At the DFT-r2SCAN level, an interstitial H atom near the interface of a HfO2 layer on Ge(001) (interface 2, lower Ge (001) face/HfO2, 5.3 Å on the Ge side, 2 Ge coordination for charge +1, 1 Ge coordination for charge -1) (remark: one site in one model; a metastable level in HSE06; the same calculation in HSE06 missed its lab check) shows a Fermi energy relative to the Ge VBM at which charge states 0 and -1 are equally stable of 0.11 eV.